DFT results

With scalar-relativistic CCSD(T), we obtain for a pair of neutral He and Bi atoms in vacuum (lowest electronic state found, relative to the separate atoms) (remark: not checked against measurements; lacks spin-orbit coupling, which matters here) an interaction energy at a separation of 2 Å of 1.586 eV, an interaction energy at a separation of 2.2 Å of 0.906 eV, an interaction energy at a separation of 2.4 Å of 0.514 eV, an interaction energy at a separation of 2.6 Å of 0.289 eV, an interaction energy at a separation of 2.8 Å of 0.160 eV and an interaction energy at a separation of 3 Å of 0.087 eV.

With scalar-relativistic Hartree-Fock, we obtain for an isolated pair of neutral Ca and Ba atoms (lowest electronic state found, relative to the separate atoms) (remark: not checked against measurements) an interaction energy at a separation of 2.2 Å of 5.798 eV, an interaction energy at a separation of 2.4 Å of 3.638 eV, an interaction energy at a separation of 2.6 Å of 2.410 eV, an interaction energy at a separation of 2.8 Å of 1.667 eV, an interaction energy at a separation of 3 Å of 1.204 eV and an interaction energy at a separation of 3.25 Å of 0.671 eV.

With scalar-relativistic ωB97M-V, we obtain for an isolated pair of neutral Hf and Ir atoms (lowest electronic state found, relative to the separate atoms) (remark: not checked against measurements; lacks spin-orbit coupling, which matters here) an interaction energy at a separation of 1.8 Å of -1.743 eV and an interaction energy at a separation of 2 Å of -4.503 eV.

Calculations on an isolated pair of neutral Cr and W atoms (lowest electronic state found, relative to the separate atoms) with scalar-relativistic CCSD(T) (remark: not checked against measurements; lacks spin-orbit coupling, which matters here; less sure, as one determinant describes the pair poorly) yield an interaction energy at a separation of 1.2 Å of 37.68 eV, an interaction energy at a separation of 1.3 Å of 19.47 eV, an interaction energy at a separation of 1.6 Å of -0.140 eV and an interaction energy at a separation of 1.8 Å of -1.716 eV.

Calculations on a pair of neutral Zn and Tc atoms in vacuum (lowest electronic state found, relative to the separate atoms) with scalar-relativistic r2SCAN (remark: not checked against measurements; r2SCAN's free Tc atom has a configuration that isn't the lowest in CCSD(T)) yield an interaction energy at a separation of 1 Å of 132.9 eV, an interaction energy at a separation of 1.1 Å of 85.02 eV, an interaction energy at a separation of 1.2 Å of 54.67 eV, an interaction energy at a separation of 1.3 Å of 35.42 eV, an interaction energy at a separation of 1.4 Å of 23.26 eV and an interaction energy at a separation of 1.5 Å of 14.81 eV.

With scalar-relativistic ωB97M-V, we obtain for a pair of neutral Kr and Bi atoms in vacuum (lowest electronic state found, relative to the separate atoms) (remark: not checked against measurements) an interaction energy at a separation of 0.8 Å of 702.1 eV, an interaction energy at a separation of 0.9 Å of 438.1 eV and an interaction energy at a separation of 1 Å of 281.0 eV.

With scalar-relativistic r2SCAN, we obtain for a pair of neutral F and Ge atoms in vacuum (lowest electronic state found, relative to the separate atoms) (remark: not checked against measurements) an interaction energy at a separation of 0.15 Å of 9671.5 eV, an interaction energy at a separation of 0.2 Å of 5529.3 eV, an interaction energy at a separation of 0.25 Å of 3524.8 eV, an interaction energy at a separation of 0.3 Å of 2348.2 eV, an interaction energy at a separation of 0.35 Å of 1583.9 eV and an interaction energy at a separation of 0.4 Å of 1098.4 eV.

With scalar-relativistic PBE0, we obtain for a pair of neutral C and Ar atoms in vacuum (lowest electronic state found, relative to the separate atoms) (remark: not checked against measurements) an interaction energy at a separation of 2.4 Å of -0.013 eV.

With scalar-relativistic r2SCAN, we obtain for a pair of neutral Zr and Xe atoms in vacuum (lowest electronic state found, relative to the separate atoms) (remark: not checked against measurements; r2SCAN's free Zr atom has a configuration that isn't the lowest in CCSD(T)) an interaction energy at a separation of 3 Å of -0.002 eV and an interaction energy at a separation of 3.25 Å of -0.072 eV.

Calculations on a pair of neutral Al and Zr atoms in vacuum (lowest electronic state found, relative to the separate atoms) with scalar-relativistic Hartree-Fock (remark: not checked against measurements) yield an interaction energy at a separation of 0.5 Å of 1058.6 eV, an interaction energy at a separation of 0.6 Å of 591.3 eV, an interaction energy at a separation of 0.7 Å of 357.8 eV, an interaction energy at a separation of 0.8 Å of 233.9 eV, an interaction energy at a separation of 0.9 Å of 159.7 eV and an interaction energy at a separation of 1 Å of 109.1 eV.

Calculations on a pair of neutral Co and Se atoms in vacuum (lowest electronic state found, relative to the separate atoms) with scalar-relativistic MP2 (remark: not checked against measurements) yield an interaction energy at a separation of 1.4 Å of 11.95 eV, an interaction energy at a separation of 1.5 Å of 5.801 eV and an interaction energy at a separation of 1.6 Å of 2.491 eV.

With scalar-relativistic r2SCAN, we obtain for a pair of neutral V and Hf atoms in vacuum (lowest electronic state found, relative to the separate atoms) (remark: not checked against measurements) an interaction energy at a separation of 0.7 Å of 628.5 eV, an interaction energy at a separation of 0.8 Å of 357.9 eV and an interaction energy at a separation of 0.9 Å of 207.1 eV.

Calculations on a pair of neutral Sc and Au atoms in vacuum (lowest electronic state found, relative to the separate atoms) with scalar-relativistic ωB97M-V (remark: not checked against measurements) yield an interaction energy at a separation of 2.2 Å of -1.460 eV.

Calculations on an isolated pair of neutral Lu and Bi atoms (lowest electronic state found, relative to the separate atoms) with scalar-relativistic r2SCAN (remark: not checked against measurements) yield an interaction energy at a separation of 1 Å of 339.8 eV and an interaction energy at a separation of 1.1 Å of 219.6 eV.

Calculations on an isolated pair of neutral Co and Kr atoms (lowest electronic state found, relative to the separate atoms) with scalar-relativistic ωB97M-V (remark: not checked against measurements) yield an interaction energy at a separation of 0.25 Å of 9967.9 eV, an interaction energy at a separation of 0.3 Å of 6597.1 eV, an interaction energy at a separation of 0.35 Å of 4381.3 eV, an interaction energy at a separation of 0.4 Å of 3001.7 eV, an interaction energy at a separation of 0.45 Å of 2141.3 eV and an interaction energy at a separation of 0.5 Å of 1572.3 eV.

Calculations on a pair of neutral Fe and Bi atoms in vacuum (lowest electronic state found, relative to the separate atoms) with scalar-relativistic ωB97M-V (remark: not checked against measurements; lacks spin-orbit coupling, which matters here) yield an interaction energy at a separation of 1.6 Å of 15.12 eV, an interaction energy at a separation of 1.8 Å of 5.525 eV, an interaction energy at a separation of 2 Å of 1.379 eV, an interaction energy at a separation of 2.2 Å of -0.340 eV and an interaction energy at a separation of 2.4 Å of -0.948 eV.

With scalar-relativistic MP2, we obtain for an isolated pair of neutral Rh and Cs atoms (lowest electronic state found, relative to the separate atoms) (remark: not checked against measurements) an interaction energy at a separation of 0.35 Å of 9134.5 eV, an interaction energy at a separation of 0.4 Å of 6330.4 eV, an interaction energy at a separation of 0.45 Å of 4581.6 eV, an interaction energy at a separation of 0.5 Å of 3399.8 eV, an interaction energy at a separation of 0.6 Å of 1927.5 eV and an interaction energy at a separation of 0.7 Å of 1114.9 eV.

Calculations on an isolated pair of neutral Hf and Pb atoms (lowest electronic state found, relative to the separate atoms) with scalar-relativistic r2SCAN (remark: not checked against measurements; lacks spin-orbit coupling, which matters here) yield an interaction energy at a separation of 2 Å of 3.561 eV, an interaction energy at a separation of 2.2 Å of 0.018 eV and an interaction energy at a separation of 2.4 Å of -1.412 eV.

With scalar-relativistic ωB97M-V, we obtain for a pair of neutral Mn and Pb atoms in vacuum (lowest electronic state found, relative to the separate atoms) (remark: not checked against measurements) an interaction energy at a separation of 0.35 Å of 7427.2 eV, an interaction energy at a separation of 0.4 Å of 5067.8 eV, an interaction energy at a separation of 0.45 Å of 3584.4 eV, an interaction energy at a separation of 0.5 Å of 2602.3 eV, an interaction energy at a separation of 0.6 Å of 1413.3 eV and an interaction energy at a separation of 0.7 Å of 794.6 eV.

Calculations on a pair of neutral Ni and La atoms in vacuum (lowest electronic state found, relative to the separate atoms) with scalar-relativistic Hartree-Fock (remark: not checked against measurements) yield an interaction energy at a separation of 0.3 Å of 9472.9 eV, an interaction energy at a separation of 0.35 Å of 6363.1 eV, an interaction energy at a separation of 0.4 Å of 4453.6 eV, an interaction energy at a separation of 0.45 Å of 3123.8 eV, an interaction energy at a separation of 0.5 Å of 2227.4 eV and an interaction energy at a separation of 0.6 Å of 1223.7 eV.

With scalar-relativistic CCSD(T), we obtain for an isolated pair of neutral Li and Nb atoms (lowest electronic state found, relative to the separate atoms) (remark: not checked against measurements; less sure, as one determinant describes the pair poorly) an interaction energy at a separation of 2.2 Å of -0.917 eV.

Calculations on a pair of neutral Be and Mg atoms in vacuum (lowest electronic state found, relative to the separate atoms) with scalar-relativistic LDA (remark: not checked against measurements) yield an interaction energy at a separation of 0.05 Å of 9944.7 eV, an interaction energy at a separation of 0.07 Å of 6376.1 eV, an interaction energy at a separation of 0.1 Å of 3824.0 eV, an interaction energy at a separation of 0.125 Å of 2694.8 eV, an interaction energy at a separation of 0.15 Å of 1984.1 eV and an interaction energy at a separation of 0.2 Å of 1183.4 eV.

With scalar-relativistic PBE0, we obtain for an isolated pair of neutral Mg and In atoms (lowest electronic state found, relative to the separate atoms) (remark: not checked against measurements) an interaction energy at a separation of 1.1 Å of 66.52 eV, an interaction energy at a separation of 1.2 Å of 43.87 eV, an interaction energy at a separation of 1.3 Å of 29.76 eV, an interaction energy at a separation of 1.4 Å of 20.70 eV, an interaction energy at a separation of 1.5 Å of 14.68 eV and an interaction energy at a separation of 1.6 Å of 10.56 eV.

Calculations on a pair of neutral Rh and Hf atoms in vacuum (lowest electronic state found, relative to the separate atoms) with scalar-relativistic ωB97M-V (remark: not checked against measurements; lacks spin-orbit coupling, which matters here) yield an interaction energy at a separation of 1.1 Å of 128.2 eV, an interaction energy at a separation of 1.2 Å of 76.22 eV, an interaction energy at a separation of 1.3 Å of 44.20 eV, an interaction energy at a separation of 1.4 Å of 24.36 eV, an interaction energy at a separation of 1.5 Å of 12.12 eV and an interaction energy at a separation of 1.6 Å of 4.696 eV.

Calculations on a pair of neutral Al and Hf atoms in vacuum (lowest electronic state found, relative to the separate atoms) with scalar-relativistic PBE0 (remark: not checked against measurements) yield an interaction energy at a separation of 0.25 Å of 8872.2 eV, an interaction energy at a separation of 0.3 Å of 5619.6 eV, an interaction energy at a separation of 0.35 Å of 3737.3 eV, an interaction energy at a separation of 0.4 Å of 2592.9 eV, an interaction energy at a separation of 0.45 Å of 1851.8 eV and an interaction energy at a separation of 0.5 Å of 1343.2 eV.

With scalar-relativistic CCSD(T), we obtain for an isolated pair of neutral Li and Al atoms (lowest electronic state found, relative to the separate atoms) (remark: not checked against measurements) an interaction energy at a separation of 0.05 Å of 8102.9 eV, an interaction energy at a separation of 0.07 Å of 5202.8 eV, an interaction energy at a separation of 0.1 Å of 3126.0 eV, an interaction energy at a separation of 0.125 Å of 2205.8 eV, an interaction energy at a separation of 0.15 Å of 1626.0 eV and an interaction energy at a separation of 0.2 Å of 971.9 eV.

Calculations on an isolated pair of neutral O and F atoms (lowest electronic state found, relative to the separate atoms) with scalar-relativistic ωB97M-V (remark: not checked against measurements) yield an interaction energy at a separation of 0.3 Å of 771.1 eV, an interaction energy at a separation of 0.35 Å of 535.2 eV, an interaction energy at a separation of 0.4 Å of 374.7 eV, an interaction energy at a separation of 0.45 Å of 264.5 eV, an interaction energy at a separation of 0.5 Å of 187.4 eV and an interaction energy at a separation of 0.6 Å of 94.91 eV.

With scalar-relativistic LDA, we obtain for a pair of neutral O and Na atoms in vacuum (lowest electronic state found, relative to the separate atoms) (remark: not checked against measurements) an interaction energy at a separation of 0.3 Å of 940.6 eV, an interaction energy at a separation of 0.35 Å of 651.9 eV, an interaction energy at a separation of 0.4 Å of 458.6 eV, an interaction energy at a separation of 0.45 Å of 326.8 eV, an interaction energy at a separation of 0.5 Å of 236.0 eV and an interaction energy at a separation of 0.6 Å of 128.2 eV.

With scalar-relativistic CCSD(T), we obtain for an isolated pair of neutral Sb and Re atoms (lowest electronic state found, relative to the separate atoms) (remark: not checked against measurements; lacks spin-orbit coupling, which matters here) an interaction energy at a separation of 1.1 Å of 193.1 eV, an interaction energy at a separation of 1.2 Å of 126.2 eV, an interaction energy at a separation of 1.3 Å of 82.97 eV, an interaction energy at a separation of 1.4 Å of 55.11 eV, an interaction energy at a separation of 1.5 Å of 36.37 eV and an interaction energy at a separation of 1.6 Å of 23.38 eV.

Calculations on an isolated pair of neutral Li and Ni atoms (lowest electronic state found, relative to the separate atoms) with scalar-relativistic r2SCAN (remark: not checked against measurements) yield an interaction energy at a separation of 0.7 Å of 58.79 eV, an interaction energy at a separation of 0.8 Å of 33.61 eV, an interaction energy at a separation of 0.9 Å of 19.41 eV, an interaction energy at a separation of 1 Å of 11.45 eV, an interaction energy at a separation of 1.1 Å of 6.962 eV and an interaction energy at a separation of 1.2 Å of 4.370 eV.

Calculations on an isolated pair of neutral H and Sb atoms (lowest electronic state found, relative to the separate atoms) with scalar-relativistic CCSD(T) (remark: not checked against measurements) yield an interaction energy at a separation of 0.6 Å of 70.71 eV, an interaction energy at a separation of 0.7 Å of 43.42 eV, an interaction energy at a separation of 0.8 Å of 26.82 eV, an interaction energy at a separation of 0.9 Å of 16.11 eV, an interaction energy at a separation of 1 Å of 9.083 eV and an interaction energy at a separation of 1.1 Å of 4.480 eV.

With scalar-relativistic ωB97M-V, we obtain for a pair of neutral Fe and Sr atoms in vacuum (lowest electronic state found, relative to the separate atoms) (remark: not checked against measurements) an interaction energy at a separation of 0.6 Å of 907.3 eV, an interaction energy at a separation of 0.7 Å of 530.3 eV, an interaction energy at a separation of 0.8 Å of 302.0 eV, an interaction energy at a separation of 0.9 Å of 175.6 eV, an interaction energy at a separation of 1 Å of 105.6 eV and an interaction energy at a separation of 1.1 Å of 65.17 eV.